DFT results

Within HSE06-D3(BJ)//r²SCAN+rVV10 with a ωB97M-V cluster correction, the etch step (*Si)3Si• + FNO(g) → (*Si)3SiF + NO(g) (the dangling bond taking F from FNO) on Si(111), with one H on each top Si atom (1.15 nm² cell) (remark: r2SCAN+rVV10 missed its lab check on barriers; no saddle was found; other bonds change too; semilocal DFT tends to lower or remove radicals' barriers) is found to have a ΔE_overall (maximum of later-state minus earlier-state energy, incl. desorption) of 0.50 eV.
The etch step (*CH2)(*O)2SiF + HF(g) + H2O(g) → (*CH2)(*O)SiF2 + *OH + H2O(g) (HF breaking the Si-O back bond, with H2O as the proton's relay; CH2 in place of one of the site's O neighbours) on hydroxylated (101) face of α-cristobalite (SiO2) bearing 4.9 Q³ silanols per nm² (1.63 nm² cell) was studied in RPBE//r²SCAN+rVV10 (remark: r2SCAN+rVV10 missed its lab check on barriers; a better way to the gas may need less), where its ΔE_overall (maximum of later-state minus earlier-state energy, incl. desorption) equals 1.87 eV.